DFT results

formula & symmetry & case & experiment & functional & remark & result \\
\hline
ordered Ba$_{0.5}$Sr$_{0.5}$HfO$_3$ & P4/mmm & +0.75% (001) biaxial strain & - & PET-OMAD-S (machine-learned potential) & - & E(ε) − E(0) 1.811 meV per atom; mean in-plane stress (negative in compression) 2.729 GPa \\
BaPbZr$_{2}$O$_{6}$ & P4/mmm & +1% isotropic strain within the (001) plane & - & LDA & - & V/N 14.3 Å3/atom \\
NaBiHf$_{2}$O$_{6}$ & P4mm & - & - & GW (G0W0 from PBE) & - & calculated bandgap 3.90 eV \\
face-centered cubic rhodium metal & - & external pressure of 7.5 GPa & Rh (Fm-3m) at ambient pressure: density 12.44 g/cm³ (at STP); Rh (cF4, Fm-3m) at ambient pressure: a = 3.804 Å & PBEsol & - & lattice constant a 3.749 Å; density ρ 12.97 g/cm3; mean NN distance 2.651 Å; min. Rh–1NN distance 2.651 Å; largest Rh–ligand distance in the first coordination shell 2.651 Å; change in cell volume -2.355 % \\
Mn$_{3}$SnN & R-3m & +0.5% isotropic strain within the (0001) plane & - & PBE & - & V/N 12.7 Å3/atom \\
CsCu$_{2}$Br$_{3}$ & Cmcm & +1% axial strain in the [010] direction & - & PBEsol & - & reciprocal of the direction-averaged inverse hole effective mass 1.638 mₑ; E(ε) − E(0) 0.058 meV per atom; uniaxial stress σ (positive in tension) 0.090 GPa \\
ordered GeS$_{0.5}$Te$_{0.5}$ & Pm & +1.6% equibiaxial strain in (100), other strain components zero & - & PBE & - & mean NN distance 2.561 Å; min. Te–1NN distance 2.848 Å; largest Te–ligand distance in the first coordination shell 3.249 Å \\
GeSb$_{2}$SeTe$_{3}$ & R3m & -1.2% axial strain in the [0001] direction & - & PBEsol & - & lattice constant a 4.197 Å; length of lattice vector c 37.96 Å; density ρ 6.692 g/cm3; mean NN distance 2.918 Å; min. Sb–1NN distance 2.841 Å; largest Sb–ligand distance in the first coordination shell 3.106 Å \\
Hg3SSeTe & Imm2 & - & - & PBE+D3(BJ) & doubtful: it includes the strain energy of another functional's geometry & enthalpy of formation -0.17 eV/atom \\
GeCSi$_{4}$N$_{8}$ & R3m & - & - & PET-OMAD-S (machine-learned potential) & - & bulk modulus K 211 GPa \\
wurtzite silicon carbide & - & -2% isotropic strain within the (11-20) plane & - & MACE-MPA-0 (machine-learned potential) & - & E(ε) − E(0) 14.61 meV per atom; mean in-plane stress (negative in compression) -11.44 GPa \\
lead selenide & - & 2D slab & - & GFN1-xTB (tight binding) & - & lowest optical-branch frequency at the BZ center (negative for an imaginary mode) 42.68 1/cm \\